## bare W(110), reaction HfCp(NMe2)3 → C11H22HfN3* + H* (by C-H scission; HfCp(NMe2)3 = (cyclopentadienyl)tris(dimethylamido)hafnium) at a full inhibitor layer of aniline (bound by aniline → C6H6N* + ½ H2; 2.7 per nm²), 1.48 nm² cell, gas at 10 Pa
transition-state theory on rev-vdW-DF2//r2SCAN+rVV10 results
remark: not checked against measurements; with estimated vibrations
Arrhenius activation energy referenced to the adsorbed state at 250 °C: 1.10 eV
log10 k$_{fwd}$ (k$_{fwd}$ in s⁻¹, adsorbed reactant) at 250 °C: -2.3
log10 of the reactive sticking coefficient at 250 °C: -14.6

## bare Ru(0001), tricarbonyl(trimethylenemethane)ruthenium adsorbed on a full inhibitor layer of phenylphosphonic acid (bound by PhPO3H2 → PC6H6O3* + ½ H2; 1.9 per nm²), 1.57 nm² cell, gas at 10 Pa
transition-state theory on rev-vdW-DF2//r2SCAN+rVV10 results
remark: not checked against measurements; with estimated vibrations
log10 of the equilibrium site occupancy (fraction of sites) by the intact molecule at 250 °C, neglecting reactions: -9.2

## bare cubic TaN(100), distorted, reaction Hf(NMe2)4 → C8H23HfN4* + H* (by C-H scission, on the surface's metal atoms; Hf(NMe2)4 = tetrakis(dimethylamido)hafnium), slab cell with a surface area of 1.54 nm²
r2SCAN+rVV10 results
remark: this method missed its lab check on barriers; a structure isn't fully relaxed; includes a rearrangement of the surface; the ideal slab's distortion is peculiar to this cell
barrier height measured from the adsorbed state: 0.92 eV

## clean TiN(100), reaction Mo(CO)6 → Mo(CO)5* + CO* at a full inhibitor layer of bis(dimethylamino)dimethylsilane (bound by SiMe2(NMe2)2 → SiC4H12N* + C2H6N*; 1.1 per nm²), 1.78 nm² periodic slab, gas held at 10 Pa
transition-state theory on rev-vdW-DF2//r2SCAN+rVV10 results
remark: not checked against measurements; no saddle was found; the products lie above the transition state; with estimated vibrations
log10 of the site-normalized forward reaction rate in s⁻¹ at 250 °C, treating the reaction as irreversible: -2.6

## a-HfO$_{2}$ slab with 6.7 surface OH per nm², reaction [C5H7O2]* + HfCpCl3 → Cl* + [C5H7O2]Hf(C5H5)Cl2* (HfCpCl3 = trichloro(cyclopentadienyl)hafnium) at a full inhibitor layer of acetylacetone (enol) (bound by Hacac + OH* → C5H7O2* + H2O; 3.3 per nm²), less one molecule per cell,, slab cell with a surface area of 1.19 nm²
ωB97M-V//r2SCAN+rVV10 results
remark: not checked against measurements; in the adsorbed product the ligand only bridges to the surface; one patch of a glass that a learned potential made
ΔE$_{r}$ for forming the adsorbed products from the non-interacting reactants: -0.65 eV

## amorphous Si3N4 with 4.3 NH2 and 4.3 NH per nm², reaction N-H* + Rh(acac)3 → N-Rh(acac)2* + Hacac (Rh(acac)3 = tris(acetylacetonato)rhodium), 2.33 nm² cell, gas at 10 Pa
transition-state theory on HSE06-D3(BJ)//r2SCAN+rVV10 results
remark: r2SCAN+rVV10 missed its lab check on sticking probabilities; a lower path may exist; its edge-sharing tetrahedra may be unusually reactive; one patch of a glass that a learned potential made; the slab has a lower form
log10 of net reaction events per site per second at 150 °C, disregarding competing reactions: -9.6
log10 of net reaction events per site per second at 250 °C, disregarding competing reactions: -8.4
log10 of net reaction events per site per second at 350 °C, disregarding competing reactions: -7.5
log10 of net reaction events per site per second at 450 °C, disregarding competing reactions: -6.9

## methyl-terminated amorphous SiO$_{2}$ with residual OH (2.8 Si-CH$_{3}$ and 1.4 OH per nm²), a model of SiOCH, reaction O-[C3H9Si]* + Ir(MeCp)(chd) → O-Ir(chd)* + [C3H9Si]MeCp (Ir(MeCp)(chd) = (1,3-cyclohexadiene)(methylcyclopentadienyl)iridium) at a full inhibitor layer of (dimethylamino)trimethylsilane (bound by SiMe3(NMe2) + H* → SiC3H9* + C2H7N; 0.7 per nm²), 1.45 nm² periodic slab, gas held at 10 Pa
transition-state theory on HSE06-D3(BJ)//r2SCAN+rVV10 results
remark: not checked against measurements; a higher saddle may lie on the way; one patch of a glass that a learned potential made; the slab may have a lower form; with estimated vibrations
log10 k$_{fwd}$ (k$_{fwd}$ in s⁻¹, adsorbed reactant) at 250 °C: -21.4

## clean Mo(110), reaction MoF6 → MoF6* (between the inhibitors) at a full inhibitor layer of trimethoxy(propyl)silane (bound by Si(nPr)(OMe)3 → SiC5H13O2* + CH2O* + ½ H2; 2.0 per nm²), slab cell with a surface area of 1.54 nm²
r2SCAN+rVV10 results
remark: not checked against measurements; the adsorbed precursor is ionized, so this holds only at about one per cell; the top may be a constrained point on the way into the layer
barrier height measured from the adsorbed state: 0.25 eV

## clean Cu(111), reaction Ru(tmm)(CO)3 → Ru(CO)3* + tmm* (Ru(tmm)(CO)3 = tricarbonyl(trimethylenemethane)ruthenium), slab cell with a surface area of 0.88 nm²
optB88-vdW//r2SCAN+rVV10 results
remark: r2SCAN+rVV10 missed its lab check on barriers; crowded by its periodic images; the saddle covers only part of the step; the saddle may be that of another motion
transition-state energy referenced to the reactants at infinite separation: -0.10 eV
highest energy barrier from a minimum lying on the path itself: 0.43 eV

## wurtzite CoO(0001) with 5.7 bridging OH per nm² (a model of native cobalt oxide), tetrakis(dimethylamido)hafnium adsorbed on a full inhibitor layer of bis(dimethylamino)dimethylsilane (bound by SiMe2(NMe2)2 + H* → SiC4H12N* + C2H7N; 2.8 per nm²), slab cell with a surface area of 1.40 nm²
r2SCAN+rVV10 results
remark: not checked against measurements
E$_{ads}$ of the molecule (negative = bound): -0.66 eV

## a-InGaZnO$_{4}$ slab with 6.9 surface OH per nm², tricarbonyl(trimethylenemethane)ruthenium adsorbed on a full inhibitor layer of aniline (bound by aniline + OH* → C6H6N* + H2O; 4.3 per nm²), 1.16 nm² periodic slab, gas held at 10 Pa
transition-state theory on rev-vdW-DF2//r2SCAN+rVV10 results
remark: not checked against measurements; one patch of a glass that a learned potential made; the slab has a lower form; with estimated vibrations
log10 of the equilibrium site occupancy (fraction of sites) by the intact molecule at 250 °C, neglecting reactions: -10.1

## amorphous Al$_{2}$O$_{3}$ at an OH density of 7.2 nm⁻², with the O-Ru(C$_{5}$H$_{5}$)* product of RuCp2 + O-H* → O-Ru(C$_{5}$H$_{5}$)* + CpH, H2 adsorbed, slab cell with a surface area of 1.11 nm²
r2SCAN+rVV10 results
remark: not checked against measurements; a bond of the adsorbed molecule is much longer than in the gas; one patch of a glass that a learned potential made; the slab has a lower form
E$_{ads}$ of the molecule (negative = bound): -0.22 eV

## clean RuO$_{2}$(110), reaction Hf(NMe2)4 → Hf(NMe2)3* + NMe2* (Hf(NMe2)4 = tetrakis(dimethylamido)hafnium), slab cell with a surface area of 1.18 nm²
optB88-vdW//r2SCAN+rVV10 results
remark: not checked against measurements; its electronic state is in doubt; r2SCAN+rVV10's magnetism here may be an artefact
energy change from isolated reactants to adsorbed products, surface annealed: -6.18 eV